BaSr2Mg2O5 [C2/m, No. 12] / LDA / computed lowest direct band-gap energy E_dir: 3.062 eV
AgAl2AsSe2 [I-4m2] / GGA-PBEsol / computed lowest direct band-gap energy E_dir: 0.785 eV
NaLuS2 [R-3m, No. 166], +3% biaxial strain in the (0001) plane / DD-RSH-CAM / computed lowest direct band-gap energy E_dir: 5.061 eV
BaSrAl4S4Se4 [C222, No. 21], at 2 GPa / HSE / computed lowest direct band-gap energy E_dir: 4.427 eV